Calculated properties

formula	space group	system	method	remark	result
BP	F-43m	Sn on B's site at the coherent twin boundary on (111), a rotation twin, charge +1, relative to its site in the bulk on the polar fault's lower-energy side	PBEsol on rescaled r²SCAN geometries (VASP)	not checked against measurements; uncertain by about 0.005 eV from the potential step across the fault	E_site (hexagonal stacking, 1.0 Å from the fault midplane toward the anion face) -0.143 eV; E_site at d = 1.6 Å from the fault center (cation-face side, cubic layer) -0.053 eV
amorphous oxide with a metal composition of In:Ga:Zn = 3:2:1	-	In atom (bonded to 5 O; 2.99 Å from the defect) at interstitial H (charge +1; as a hydroxyl; nearest metals Ga at 2.2 Å, Ga at 2.4 Å, Zn at 2.5 Å, In at 3.0 Å and In at 3.0 Å)	HSE06 on r²SCAN geometries	such values missed their lab check, which had only other elements; a learned potential made the glass	nuclear quadrupole interaction constant C_Q(¹¹⁵In) 272 MHz
(1,3-cyclohexadiene)(methylcyclopentadienyl)iridium adsorbed on bare Cu(111)	-	adsorbed as the whole molecule, 0.67 per square nanometre	r²SCAN+rVV10	partly dissociated, with a bond stretched by over 18%	q_ads (Bader, net) -0.19 e; adsorption-induced work function change -1.14 eV
the reaction Ni(CH2CHCH2)Cp(g) + 2 SiH3CH3(g) → NiSi2(s) + CpH(g) + 3/2 C2H2(g) + 7/2 H2(g) + 2 CH3(g)	-	-	RPBE//rev-vdW-DF2	this method missed its lab check, putting depositions too far uphill	electronic energy of reaction 5.81 eV; reaction free energy at 200 °C with each gas at 1 bar 2.14 eV; reaction free energy at 300 °C with each gas at 1 bar 1.48 eV; reaction free energy at 400 °C with each gas at 1 bar 0.82 eV
SiO2(101) (α-cristobalite, 4.9 single silanols/nm²)	-	band of the Si-O stretch of O bonded to Hf and Si (one mode per cell) at the reacting site after the step O-H* + Hf(MeCp)2Me(OMe) → O-Hf(MeCp)2Me* + MeOH, 1.6 nm² surface cell	r²SCAN+rVV10	the product may have lower forms	mean internuclear distance r of the bonds taking part in the stretch 1.598 angstrom; Cartesian force constant of the bonded pair projected onto the bond axis 28.2 eV/Å²; assigned motion's contribution to the vibrational band 74 %
gaseous SiCl3(hfac)⁻	-	doublet, anion of: trichloro(hexafluoroacetylacetonato)silane	ωB97X-D3(BJ)	-	Si partial atomic charge (Hirshfeld) 0.40 e; min. signed Hirshfeld charge on one Cl atom -0.29 e; Hirshfeld charge of the most positive chlorine atom -0.20 e; hfac ligand Hirshfeld charge -0.72 e; Si Hirshfeld spin population 0.02; Hirshfeld spin population ρ_spin of each Cl 0.00
orthorhombic Hf0.5Zr0.5O2 MIM structure with W(001) electrodes	-	Zr atom (bonded to 6 O at 2.07 to 2.53 Å and 1 H at 2.31 Å; bonded to the added H; 2.5 Å into the orthorhombic Hf0.5Zr0.5O2 from the electrode's outer plane that the polarization points away from) at interstitial H (1.5 Å into the orthorhombic Hf0.5Zr0.5O2 from the electrode's outer plane that the polarization points away from) in a stack	r²SCAN ΔSCF	atoms' shifts narrowly missed their lab check; one small model of the interface; a final state screened by an electron from the metal, up to 1 eV under the poorly screened one; the oxide's binding energies are probably too high	Zr 3d binding-energy shift from gaseous ZrF4 (Fermi-level reference for the solid, vacuum-level reference for the gas) -9.75 eV
O vacancy holding one H in amorphous Sn-Zn oxide (Sn:Zn = 1:1)	-	averaged across sites	HSE06 (relaxed in HSE06)	a learned potential made the glass; not checked against measurements; leaves out levels buried in the valence band, so may be too shallow; some of its traps are shallow in r2SCAN, and may ionise in a larger cell	EKS − E_CBM for the filled defect level, q = -1 -1.01 eV
ZnSe (F-43m) with a substitutional sodium concentration of 1.4×10²¹ cm⁻³ (6.25% of the zinc sublattice)	-	periodic neutral impurities, r2SCAN lattice of the undoped host, spin-orbit coupling neglected	HSE06 on r²SCAN geometries	this method missed its lab check	calculated change in Eg with doping (host-like valence edge to host-like conduction edge) 0.086 eV
amorphous oxide with a metal composition of In:Ga:Zn = 4:1:1	-	Zn atom (bonded to 5 O; to 4 O without the defect; 3.96 Å from the defect) at an O vacancy (charge +2; the missing O was bonded to 3 In; nearest metals In at 2.3 Å, In at 2.5 Å, In at 2.8 Å, In at 3.0 Å and In at 3.1 Å)	HSE06 on r²SCAN geometries	such values missed their lab check; a learned potential made the glass	⁶⁷Zn quadrupole coupling constant (C_Q) 17.5 MHz
antipolar orthorhombic (Pbca) ZrO2 with La on 6.25% of the cation sites and compensating vacancies on 1.56% of the O sites	-	clamped to the polar phase's (111) plane at 0% biaxial strain, in its own lowest orientation, one quasi-random Zr30La2O63 cell	HSE06 on r²SCAN+rVV10 geometries	not checked against measurements	ΔE_HOMO relative to the polar Pca2_1 film, aligned at the anions -0.06 eV; conduction-band-minimum shift from the polar Pca21 film's value, anion-aligned 0.07 eV
F-modified MgO(100) (O → 2 F, 0.7 per nm²), initially bare	-	recoil ejection of MgF2 from the surface, 11.7 eV recoil along the outward surface normal applied to MgF2 as a unit, bridging ligands included, 4 Mg-O and 5 F-Mg surface bonds, Mg 1.41 Å beneath the topmost atom, 1.41 nm² supercell, T = 0 K, single MD trajectory	r²SCAN molecular dynamics	-	max. MgF2 restoring force 4.69 eV/Å; Δz(MgF2) at peak force 1.30 angstrom; θ of ejected MgF2 (from the normal, on clearing the surface) 17 deg; lateral center-of-mass kinetic energy of MgF2 upon detachment from the surface 0.05 eV; internal kinetic energy E_kin,int of MgF2 on clearing the surface 0.41 eV; slab kinetic energy at the moment of MgF2 escape 1.04 eV
amorphous indium-gallium oxide (1:5 In:Ga)	-	Ga atom (bonded to 6 O; 3.92 Å from the defect) at an O vacancy (charge 0; the missing O was bonded to 3 Ga; nearest metals Ga at 1.4 Å, Ga at 1.8 Å, Ga at 2.2 Å, Ga at 3.4 Å and Ga at 3.4 Å)	r2SCAN	not checked against measurements; a learned potential made the glass; with the core hole its sign may differ	Ga 1s BE shift (initial state only) vs. mean Ga BE of the defect-free film -0.32 eV; Ga 1s binding energy shift without final-state effects, relative to the same atom in the absence of the defect -0.01 eV
Mo(111) with one top-layer Mo atom replaced by Ni	-	-	BEEF-vdW on rescaled rev-vdW-DF2 geometries	the same calculation in rev-vdW-DF2 missed its lab check on pure metals	substitution energy relative to bulk Mo and ferromagnetic bulk Ni -0.41 eV; segregation energy ΔE_seg referenced to a like site 5.2 Å beneath the surface (negative values favour this site) -1.40 eV
aqueous Ga-N scission with H2PO4⁻ as the etching species (Ga(OH)2(H2O)-NHGa(OH)2(H2O) cluster for GaN)	-	3 additional explicit H₂O, etchant at 1 mol L⁻¹, path starting with binding of the new group at the metal center	ωB97M-V/SMD//B3LYP-D4	this method missed its lab check; includes the metal's uptake of water; the metal may hold too few waters; forms with a further bridge, which can be much lower, were left out	G(TS1) − G(separated reactants) for Ga–O formation at 25 °C -5.9 kJ mol⁻¹
Co	P63/mmc	in shear on (10-10) along [0001], other stresses relaxed	PBEsol	-	lowest vibrational frequency of a small supercell strained 8.8% in shear (rigid translations removed, imaginary shown as negative) 1.70 THz
Al at the coincidence interface of Cu(111) with W(110)	-	one solute atom per 1.11 nm², matched at 10:8 surface cells, rotated by 5.3°, W strained by -0.3% and -2.3%	r2SCAN	this method missed its lab check; an idealized interface, with no sites tried inside the W; the conductor would break within itself first	Rice-Wang change in work of separation per solute atom, solute on the W fracture surface (negative if embrittling) 0.48 eV; ΔW_sep per unit area, solute staying with the W slab on separation 0.07 J m⁻²
bixbyite In2O3	-	vacancy–F defect pair (V_In–F_O), 6-fold O-coordinated In site, mean distance 2.19 Å, total magnetic moment 1 μB for q = -1 and 0 μB for q = -2	HSE06	one charge is never the lowest (negative U); such values missed their lab check	relaxation energy in charge state -1, from the equilibrium geometry of charge state -2 0.97 eV; Huang–Rhys factor for lattice relaxation after the charge-state change -2 → -1, evaluated in charge state -1 32; effective phonon energy ħΩ in charge state -1, along the -1/-2 configuration coordinate 26 meV; relaxation energy in charge state -2, from the equilibrium geometry of charge state -1 1.19 eV; Huang–Rhys factor for lattice relaxation after the charge-state change -1 → -2, evaluated in charge state -2 36; effective phonon energy ħΩ in charge state -2, along the -1/-2 configuration coordinate 30 meV
ZnO	-	Fe hopping between interstitial positions, path: the lowest for long-range travel within one plane, charge +2	HSE06	a rival form or path lies close; the supercell may bias an open shell's anisotropy; not checked against measurements	lowest eigenvalue of the saddle-point elastic dipole tensor relative to the orientation-averaged ground state (positive for lattice expansion) 0.7 eV; intermediate principal component of the activation elastic dipole, saddle point minus orientation-averaged ground state (positive if it expands the crystal) 3.1 eV; largest principal value of the saddle-point elastic dipole tensor relative to the orientationally averaged ground-state dipole tensor (positive for lattice expansion) 5.4 eV
Si-N bond-breaking reaction in wet etching of silicon nitride by aqueous F⁻ (cluster model SiF3-N(SiH3)2)	-	2 extra explicit H2O, [etchant] = 1 M, associative pathway	ωB97M-V/SMD//B3LYP-D4	this method missed its lab check; no saddle was found, so a constrained structure stands in for it	ΔE_elec of TS1 (Si-F formation) vs. separated reactants -22.7 kJ mol⁻¹
TiSi	Pnma	S trapped at a vacancy of Ti, S next to 1 Si and 4 Ti, host Si displaced off the lattice sites	r²SCAN+rVV10 on rescaled r²SCAN geometries	not checked against measurements	binding energy of interstitial sulfur to the vacancy excluding ZPE (positive for attraction) 3.13 eV; S–vacancy binding energy (relative to interstitial S, positive for attraction, with r2SCAN ZPE correction) 3.14 eV
aqueous SiF3-SiH2SiH3	-	before any attack on the bond shown by the dash	B3LYP-D4/C-PCM	-	Si-Si bond distance (bond to the leaving group) 2.327 angstrom
polar orthorhombic (Pca21) Hf0.5Zr0.5O2 with Ba on 3.12% of the cation sites and compensating vacancies on 1.56% of the O sites	-	(001) film at +1% biaxial strain, one quasi-random Zr16Hf15BaO63 cell, uniform polarization reversal with oxygen crossing the cation planes, through Pbcm	PBEsol	not checked against measurements	ferroelectric switching barrier 149.4 meV per formula unit; energy of the switched state referenced to the as-built state, dopants staying on the same sites 0.7 meV per formula unit; Psp (half the switching charge along c) 65.3 μC/cm²
zinc-blende Si0.5Ge0.5	F-43m, No. 216	W in an interstitial position, ordered alloy, paramagnetic S = 1/2 centre, net charge +1, ~C3v	PBEsol on HSE06 geometries	sensitive to the k-mesh	net spin magnetization summed over all Ge sites 0.49 electrons; net spin magnetization summed over all Si sites 0.38 electrons; net spin magnetization summed over all W sites 0.13 electrons
Al7BN8	Cm, No. 8	Au in an interstitial position, atomically ordered alloy	DD-RSH-CAM	a lower state may be missing; spin-orbit coupling matters here, and is left out; less sure for a partly filled d or f shell; this method missed its lab check	charge-state transition level (+/−) referenced to the VBM 4.40 eV; charge-state transition level (+/−) under the CBM 1.50 eV
Cl at the Ru(0001)/N-terminated WC-type TaN(0001) coincidence interface	-	Γ = 1/1.01 atoms/nm², 16:13 interface supercell, twisted by 13.9°, TaN lattice strained 2.2% and 2.2%	PBEsol	the same calculation in r2SCAN missed its lab check; an idealized interface, with no sites tried inside the TaN; the fracture surfaces are metastable	Rice-Wang change in work of separation per solute atom, solute on the Ru fracture surface (negative if embrittling) -3.91 eV
AlCl3* → AlCl2* + Cl* on Al-terminated θ-CuAl2(001) with 6.8 I/nm² preadsorbed	-	supercell area of 1.46 nm²	harmonic transition-state theory on r²SCAN+rVV10//rev-vdW-DF2	the same calculation in rev-vdW-DF2 missed its lab check on clean surfaces' barriers; the saddle has no imaginary mode on a rigid slab; the surface itself rearranges; the layer rearranges into a higher form than its reference, and a lower one may exist; any barrier to entering the layer is left out; may be too fast, as any rise to the separated fragments isn't counted	log10 of the reactive sticking coefficient at 300 °C, neglecting site blocking by the layer -8.1
otherwise bare Si(001)-2×1 surface with a full top layer of As atoms	-	neutral Al atom on Si's site, 2.36 nm² supercell	r²SCAN+rVV10	-	d_mean of the Al–host bonds, Al in the 2nd atomic layer 2.48 angstrom; d̄(Al–host), third layer, inter-row site 2.46 angstrom; mean Al–host bond length in the fourth atomic layer (between the dimer rows) 2.45 angstrom; average length of the Al–host bonds in the fourth atomic layer, directly beneath a dimer row 2.40 angstrom; average Al–host bond length for Al in the sixth atomic layer 2.42 angstrom; mean nearest-neighbour Al–host distance in the ninth atomic layer 2.42 angstrom
amorphous indium-zinc oxide (1:3 In:Zn)	-	O atom (bonded to 4 Zn; 3.11 Å from the defect) at interstitial H (charge -1; as a hydroxyl; nearest metals Zn at 2.5 Å, Zn at 2.6 Å, Zn at 2.7 Å, Zn at 2.7 Å and In at 2.9 Å)	r2SCAN	such values missed their lab check; a learned potential made the glass; it may ionize in a larger cell; metals trap two of the electrons, and in HSE06 such forms are almost never as stable as charge +1; includes a lasting rearrangement of the glass; the sign means little, as η is near 1	electric quadrupole coupling constant C_Q of the O-17 nucleus 2.46 MHz; quadrupolar asymmetry 0.91
splitting of surface-bound Hf(CH3O)(CH3) into surface-bound Hf(CH3O) and CH3 on the Si-terminated (210) face of HfSi (b shortest, a longest)	-	-	optB88-vdW//rev-vdW-DF2	the same calculation in rev-vdW-DF2 missed its lab check	activation energy from the adsorbed reactant 1.46 eV
4H-SiC	-	vacancy–Sc defect pair (V_C–Sc_Si), 4H polytype, charge -1, on the C site with 4 Si at 1.88 to 1.90 Å and the Si site with 4 C at 1.88 to 1.89 Å, atom: C with 3 Si at 1.82 to 1.84 Å and 1 Sc at 2.15 Å, 2.1 Å from the defect	r2SCAN	the ground state's spin is unsure; the vacancy's electrons may be shared out unevenly	ground-state Bader charge of C -2.62 e; change in C Bader charge relative to the perfect crystal 0.11 e
O vacancy filled by one H in amorphous In-Sn-Zn oxide, In:Sn:Zn atomic ratio 1:1:1	-	-	HSE06	a learned potential made the glass; not checked against measurements; in r2SCAN it would probably ionise first at some sites	σ of the lowest single-hop energy barrier over sites, metal-bound H → hydroxyl, charge +1 0.35 eV; standard deviation of the easiest single hop's barrier height over sites, for H hopping from metal to metal in charge state +1 0.48 eV